Calculated properties

1. Li$_{2}$B$_{24}$C (P$\bar{4}$n2): DFT (r2SCAN) boron 2p density of states at the Fermi energy per eV per boron atom 0.17, carbon 2p density of states at the Fermi energy per eV per carbon atom 0.53
2. IrCuZn$_{4}$ (Cmcm): DFT (r2SCAN) iridium 5d density of states at the Fermi energy per eV per iridium atom 0.39, copper 3d density of states at the Fermi energy per eV per copper atom 0.062, zinc 3d density of states at the Fermi energy per eV per zinc atom 0.007
3. cubic Laves phase PuIr$_{2}$: DFT (r2SCAN) plutonium 6d density of states at the Fermi energy per eV per plutonium atom 0.35, plutonium 5f density of states at the Fermi energy per eV per plutonium atom 2.14, iridium 5d density of states at the Fermi energy per eV per iridium atom 0.49
4. Rh$_{4}$SiSb$_{3}$ (Pm): DFT (r2SCAN) rhodium 4d density of states at the Fermi energy per eV per rhodium atom 0.42, silicon 3p density of states at the Fermi energy per eV per silicon atom 0.14, antimony 5s density of states at the Fermi energy per eV per antimony atom 0.050, antimony 5p density of states at the Fermi energy per eV per antimony atom 0.19
5. TaNbMoRh (P4mm): DFT (r2SCAN) tantalum 5d density of states at the Fermi energy per eV per tantalum atom 0.63, niobium 4d density of states at the Fermi energy per eV per niobium atom 0.89, molybdenum 4d density of states at the Fermi energy per eV per molybdenum atom 0.30, rhodium 4d density of states at the Fermi energy per eV per rhodium atom 0.72
6. HfFe4Zn8 (I4/mmm): DFT (r2SCAN) hafnium 5d density of states at the Fermi energy per eV per hafnium atom 1.05, iron 3d density of states at the Fermi energy per eV per iron atom 1.08, zinc 3d density of states at the Fermi energy per eV per zinc atom 0.018
7. La2AlGe3 (Pmm2): DFT (r2SCAN) lanthanum 5d density of states at the Fermi energy per eV per lanthanum atom 0.57, lanthanum 4f density of states at the Fermi energy per eV per lanthanum atom 0.17, aluminum 3p density of states at the Fermi energy per eV per aluminum atom 0.23, germanium 4s density of states at the Fermi energy per eV per germanium atom 0.12, germanium 4p density of states at the Fermi energy per eV per germanium atom 0.33
8. PtVS$_{2}$ (R$\bar{3}$m): DFT (r2SCAN) platinum 5d density of states at the Fermi energy per eV per platinum atom 0.43, vanadium 3d density of states at the Fermi energy per eV per vanadium atom 0.56, sulfur 3p density of states at the Fermi energy per eV per sulfur atom 0.079
9. Fe14CoNi (Cmmm): DFT (r2SCAN) iron 3d density of states at the Fermi energy per eV per iron atom 0.49, cobalt 3d density of states at the Fermi energy per eV per cobalt atom 0.15, nickel 3d density of states at the Fermi energy per eV per nickel atom 0.15
10. ZrTaS$_{4}$ (P2/m): r2SCAN+rVV10 zirconium 4d density of states at the Fermi energy per eV per zirconium atom 0.52, tantalum 5d density of states at the Fermi energy per eV per tantalum atom 0.94, sulfur 3p density of states at the Fermi energy per eV per sulfur atom 0.13
11. La6PdSb2 (P-62m): r2SCAN+rVV10 lanthanum 5d density of states at the Fermi energy per eV per lanthanum atom 0.85, lanthanum 4f density of states at the Fermi energy per eV per lanthanum atom 0.084, palladium 4d density of states at the Fermi energy per eV per palladium atom 0.098, antimony 5s density of states at the Fermi energy per eV per antimony atom 0.016, antimony 5p density of states at the Fermi energy per eV per antimony atom 0.13
12. Mn$_{2}$Pd$_{9}$Sb (P4/mmm): DFT (r2SCAN) manganese 3d density of states at the Fermi energy per eV per manganese atom 0.19, palladium 4d density of states at the Fermi energy per eV per palladium atom 0.64, antimony 5s density of states at the Fermi energy per eV per antimony atom 0.051, antimony 5p density of states at the Fermi energy per eV per antimony atom 0.33
13. NbNiIn (I4mm): DFT (r2SCAN) niobium 4d density of states at the Fermi energy per eV per niobium atom 1.23, nickel 3d density of states at the Fermi energy per eV per nickel atom 0.79, indium 5s density of states at the Fermi energy per eV per indium atom 0.035, indium 5p density of states at the Fermi energy per eV per indium atom 0.18
14. Mg$_{2}$HfZrRh$_{4}$ (P4/mmm): DFT (r2SCAN) hafnium 5d density of states at the Fermi energy per eV per hafnium atom 0.31, zirconium 4d density of states at the Fermi energy per eV per zirconium atom 0.37, rhodium 4d density of states at the Fermi energy per eV per rhodium atom 0.15
15. Ba$_{2}$Fe$_{2}$Ge$_{2}$N (C2/m): DFT (r2SCAN) barium 5d density of states at the Fermi energy per eV per barium atom 0.27, iron 3d density of states at the Fermi energy per eV per iron atom 0.48, germanium 4s density of states at the Fermi energy per eV per germanium atom 0.011, germanium 4p density of states at the Fermi energy per eV per germanium atom 0.46, nitrogen 2p density of states at the Fermi energy per eV per nitrogen atom 0.12
16. Co6AlGe (P4/mmm): DFT (r2SCAN) cobalt 3d density of states at the Fermi energy per eV per cobalt atom 0.66, aluminum 3p density of states at the Fermi energy per eV per aluminum atom 0.32, germanium 4s density of states at the Fermi energy per eV per germanium atom 0.093, germanium 4p density of states at the Fermi energy per eV per germanium atom 0.42
17. MgHfRhCu (F$\bar{4}$3m): DFT (r2SCAN) hafnium 5d density of states at the Fermi energy per eV per hafnium atom 0.98, rhodium 4d density of states at the Fermi energy per eV per rhodium atom 0.52, copper 3d density of states at the Fermi energy per eV per copper atom 0.14
18. Sr$_{2}$Au$_{6}$ZnGe (C2/m): DFT (r2SCAN) strontium 4d density of states at the Fermi energy per eV per strontium atom 0.34, gold 5d density of states at the Fermi energy per eV per gold atom 0.065, zinc 3d density of states at the Fermi energy per eV per zinc atom 0.008, germanium 4s density of states at the Fermi energy per eV per germanium atom 0.056, germanium 4p density of states at the Fermi energy per eV per germanium atom 0.47
19. CrNi$_{4}$Ru (C2/m): DFT (r2SCAN) chromium 3d density of states at the Fermi energy per eV per chromium atom 1.11, nickel 3d density of states at the Fermi energy per eV per nickel atom 0.96, ruthenium 4d density of states at the Fermi energy per eV per ruthenium atom 1.43
20. PtCu4Ag (P-1): DFT (r2SCAN) platinum 5d density of states at the Fermi energy per eV per platinum atom 0.33, copper 3d density of states at the Fermi energy per eV per copper atom 0.13, silver 4d density of states at the Fermi energy per eV per silver atom 0.058
21. Ni$_{2}$Pt$_{5}$Si (Pbam): DFT (r2SCAN) nickel 3d density of states at the Fermi energy per eV per nickel atom 0.79, platinum 5d density of states at the Fermi energy per eV per platinum atom 0.29, silicon 3p density of states at the Fermi energy per eV per silicon atom 0.13
22. Sc$_{3}$AuO (I4/mcm): DFT (r2SCAN) scandium 3d density of states at the Fermi energy per eV per scandium atom 0.34, gold 5d density of states at the Fermi energy per eV per gold atom 0.039, oxygen 2p density of states at the Fermi energy per eV per oxygen atom 0.010
23. Ca3PtAl3Ge2 (P-62m): DFT (r2SCAN) calcium 3d density of states at the Fermi energy per eV per calcium atom 0.24, platinum 5d density of states at the Fermi energy per eV per platinum atom 0.089, aluminum 3p density of states at the Fermi energy per eV per aluminum atom 0.31, germanium 4s density of states at the Fermi energy per eV per germanium atom 0.009, germanium 4p density of states at the Fermi energy per eV per germanium atom 0.36
24. Sr2TaNbO6 (Fm-3m): DFT (r2SCAN) strontium 4d density of states at the Fermi energy per eV per strontium atom 0.054, tantalum 5d density of states at the Fermi energy per eV per tantalum atom 0.67, niobium 4d density of states at the Fermi energy per eV per niobium atom 1.25, oxygen 2p density of states at the Fermi energy per eV per oxygen atom 0.051